With r²SCAN, we obtain for Ba2SrPbO5 (space group P-42m, No. 111) a conduction-band effective mass of 0.45 m₀.

With MACE-MPA-0 (machine-learned potential), we obtain for a (100) slab of MgPtIn (space group I4mm, No. 107) (12.1 Å thick film) a surface formation energy of 1.0 J m-2.

Calculations on a thin (001)-oriented layer of ScZr8 (about 9 Å thick, with hafnium in place of the outermost scandium) with rev-vdW-DF2 yield a D(E) averaged from about 0.2 eV below to about 0.2 eV above EF of 1.935 states/eV per atom.

Calculations on a (100) slab of In2Al3P2As3 (space group C2, No. 5) (4.5 Å thick film) with r²SCAN yield a surface formation energy of 1.2 J m-2.

Calculations on Br substituting for S (site 1 of 3) in GeS2 (space group Fdd2) (1 in 24) with r2SCAN+rVV10 yield a theoretical largest eigenvalue gap in the neighborhood of the Fermi level of 0.955 eV and a theoretical energy gap between occupied and unoccupied states of 0.905 eV. As measured, undoped GeS2 (amorphous) has an optical gap of 3.15 eV.

Calculations on a (100) slab of Au3In4Sb2 (space group Immm, No. 71) (9.3 Å thick film) with HISS (remark: doubtful: it includes the strain energy of another functional's geometry) yield a surface formation energy of 0.5 J m-2.

Calculations on In2Au4BiSb (space group Amm2, No. 38) with GGA-PBEsol yield a ΔHf of -0.1 eV atom⁻¹.

With optB88-vdW, we obtain for neutral Vac_Ni (site 3 of 3) in Ni5O8 (space group C2/m, No. 12) (supercell of 26 atoms) (remark: not the ground state; doubtful: the moment doesn't fit the electron count, so bands are partly filled on this k-mesh) a total magnetic moment per cell of 4.577 Bohr magnetons and a highest spin moment of any atom of 1.171 Bohr magnetons.

Calculations on a (100) slab of In2GaPSb2 (space group I-4m2, No. 119) (8.7 Å thick film) with HSE (remark: doubtful: it includes the strain energy of another functional's geometry) yield a surface formation energy of 0.5 J m-2.

Calculations on P_S in Zr3S (space group Cmcm, No. 63) (1 out of 6) with LDA yield a D(E) averaged from about 0.4 eV below to about 0.4 eV above EF of 0.766 states/eV per atom.

With SCAN, we obtain for a two-dimensional structure of ordered In0.25Ga0.75Se (remark: doubtful) a conduction band minimum below the vacuum level of 4.0 eV.

With r²SCAN, we obtain for Fe_In in Sc2InSe (space group P63/mmc, No. 194) (1 out of 8) a lattice parameter a of 3.687 Å, a unit-cell edge length c of 15.12 Å, a mean dopant-site bond length (CN = 6) of 2.816 Å and a volume change per atom of -1.167 %.

Calculations on Si_As (site 1 of 4) in In7GaAs4Sb4 (space group Pm, No. 6) (1 out of 8) with LDA (remark: doubtful: it includes the strain energy of another functional's geometry) yield a ΔE_sub of 1.0 eV.

With DD-PBE0, we obtain for neutral Vac_Sr (next to 2 S and 4 Se) in ordered SrS0.25Se0.75 (space group P2/c, No. 13) (supercell of 32 atoms) (remark: doubtful) a total magnetic moment per cell of 0.500 Bohr magnetons and a highest spin moment of any atom of 0.205 Bohr magnetons.

With HISS, we obtain for a (010) slab of YMoN3 (space group P21/m, No. 11) (7.3 Å thick film) a theoretical direct band gap of 2.877 eV.

With r²SCAN, we obtain for a neutral Ge-on-Co antisite (next to 11 Co and 1 Ge) in Co8Ge (space group I4/mmm) (27-atom cell) a D(E) averaged from about 0.4 eV below to about 0.4 eV above EF of 0.820 states/eV per atom, a spin polarisation of the electronic states near the Fermi level of -61.20 %, a total magnetic moment per cell of 39.62 Bohr magnetons and a highest spin moment of any atom of 1.871 Bohr magnetons.

Calculations on Ge substituting for Fe in Co2FeAl (space group Fm-3m) (1 in 8) with PBEsol+DMFT yield a largest paramagnetic-state d-shell local moment at long times of 2.575 Bohr magnetons and a maximum equal-time d-shell moment of 2.781 Bohr magnetons.

With LDA, we obtain for a (110) film of MgSbSe2Br (about 11 Å thick (on the ordered crystal's own axes), with I for the outermost Br) a theoretical direct band gap of 1.631 eV.

With r²SCAN, we obtain for Ti_Sc in ScCuGa2 (space group P4/mmm, No. 123) (1 out of 8) a lattice parameter a of 3.981 Å, a unit-cell edge length c of 3.952 Å, a mean dopant-site bond length (CN = 12) of 2.763 Å and a volume change per atom of -1.390 %.

Calculations on La4Pd2Ag5 (space group P-1, No. 2) with GGA-PBEsol yield a D(E) averaged from about 0.4 eV below to about 0.4 eV above EF of 0.680 states/eV per atom.

With r2SCAN+SOC, we obtain for Sc_Y in LaY2Ir7Cu2 (space group C2/m, No. 12) (1 out of 6) a D(E) averaged from about 0.4 eV below to about 0.4 eV above EF of 0.693 states/eV per atom.

Calculations on O_F (site 2 of 6) in Ag3SbF12 (space group P-1, No. 2) (1 out of 24) with r²SCAN (remark: doubtful) yield a ΔE_sub of 2.5 eV.

Calculations on a (100) slab of RhNi3 (space group I4/mmm, No. 139) (5.3 Å thick film) with HSEsol (remark: doubtful: the cells may be in different spin or electronic states, so their differences needn't come from the stated change) yield a D(E) averaged from about 0.2 eV below to about 0.2 eV above EF of 0.224 states/eV per atom, a spin polarisation of the electronic states near the Fermi level of -4.67 % and a highest spin moment of any atom of 1.101 Bohr magnetons.

Calculations on a (100) slab of CdHg2Zn2Se5 (space group Imm2, No. 44) (4.2 Å thick film) with r2SCAN+rVV10 yield a surface formation energy of 0.4 J m-2.

With r²SCAN, we obtain for a neutral As vacancy in H2MnAsO5 (space group C2/c) (36-atom cell) (remark: not the ground state) a total magnetic moment per cell of 11 Bohr magnetons and a highest spin moment of any atom of 2.723 Bohr magnetons.

With GGA-PBEsol, we obtain for C_O (next to 1 In and 2 Ta) in monoclinic InTaO4 (1 out of 16) a ΔE_sub of 8.4 eV.

With optB88-vdW, we obtain for a (100) slab of CaIr2In7 (space group I4/mmm, No. 139) (9.1 Å thick film) a D(E) averaged from about 0.2 eV below to about 0.2 eV above EF of 0.563 states/eV per atom.

Calculations on Pt5PdSe12 (space group C2/m, No. 12) with r2SCAN+D3(BJ) yield a lattice parameter a of 6.416 Å, a b-axis length of 11.11 Å and a unit-cell edge length c of 11.17 Å.

Calculations on a (100) slab of CdHg3ZnSe5 (space group Imm2, No. 44) (8.5 Å thick film) with GGA-PBEsol yield a VBM depth below vacuum of 5.4 eV.

With r²SCAN, we obtain for neutral H_i in Ba4SrSn3O12 (space group Im-3m, No. 229) (supercell of 40 atoms) a largest displacement of a host atom of 0.330 Å.

With MACE-MPA-0 (machine-learned potential), we obtain for a (100) slab of HfCo2Ga5 (space group I4/mmm, No. 139) (7.8 Å thick film) a surface formation energy of 1.4 J m-2.

Calculations on a (010) slab of Pb4SnS3Se2 (space group Cm, No. 8) (6.3 Å thick film) with HSE yield a theoretical direct band gap of 1.193 eV.